Calculated properties

Au₃In₂Sn (#71) was studied in r2SCAN meta-GGA, where its unscreened plasma energy of free electrons equals 8.58 eV, its least unscreened plasma energy over polarisations equals 8.42 eV, its lowest plasmon equals 9.97 eV, its plasmonic quality −ε1/ε2 at 633 nm equals 1.5, its sunlight absorbed by an opaque piece equals 15 % and its daylight through a 10 nm film equals 17 %.
Within r2SCAN meta-GGA, ScMg₂Rh (#63) is found to have a unscreened plasma energy of free electrons of 4.21 eV, a least unscreened plasma energy over polarisations of 4.03 eV, a lowest plasmon of 11.16 eV, a plasmonic quality −ε1/ε2 at 633 nm of 0.30, a sunlight absorbed by an opaque piece of 39 % and a daylight through a 10 nm film of 32 %.
Within r2SCAN meta-GGA, AuZnAl₄ (#123) is found to have a unscreened plasma energy of free electrons of 5.78 eV, a least unscreened plasma energy over polarisations of 5.02 eV, a lowest plasmon of 15.57 eV, a sunlight absorbed by an opaque piece of 40 %, a daylight through a 10 nm film of 19 % and a width of hyperbolic range of 0.00 eV.
Ca₂Pd₄AuSb₃ (#115) was studied in r2SCAN meta-GGA, where its unscreened plasma energy of free electrons equals 4.41 eV, its least unscreened plasma energy over polarisations equals 3.42 eV, its lowest plasmon equals 12.66 eV, its plasmonic quality −ε1/ε2 at 633 nm equals 0.64, its sunlight absorbed by an opaque piece equals 40 % and its daylight through a 10 nm film equals 44 %.
Within r2SCAN meta-GGA, VZn₆ (#225) is found to have a unscreened plasma energy of free electrons of 4.84 eV, a lowest plasmon of 12.95 eV, a sunlight absorbed by an opaque piece of 45 %, a daylight through a 10 nm film of 32 % and a mean interband ε2 from 800 to 2500 nm of 26.
Within r2SCAN meta-GGA, Ca₄Ag₃Au (#123) is found to have a unscreened plasma energy of free electrons of 6.17 eV, a lowest plasmon of 10.27 eV, a plasmonic quality −ε1/ε2 at 633 nm of 1.0, a sunlight absorbed by an opaque piece of 29 %, a daylight through a 10 nm film of 52 % and a width of hyperbolic range of 0.00 eV.
Within r2SCAN meta-GGA, Ir2InSi2 (I4/mmm) is found to have a unscreened plasma energy of free electrons of 5.36 eV, a least unscreened plasma energy over polarisations of 3.48 eV, a lowest plasmon of 18.89 eV, a sunlight absorbed by an opaque piece of 43 %, a daylight through a 10 nm film of 37 % and a width of hyperbolic range of 0.00 eV.
Within r2SCAN meta-GGA, Ca₂Pt₂Si₃ (#63) is found to have a unscreened plasma energy of free electrons of 3.11 eV, a least unscreened plasma energy over polarisations of 2.59 eV, a lowest plasmon of 15.94 eV, a sunlight absorbed by an opaque piece of 54 %, a daylight through a 10 nm film of 31 % and a width of hyperbolic range of 0.00 eV.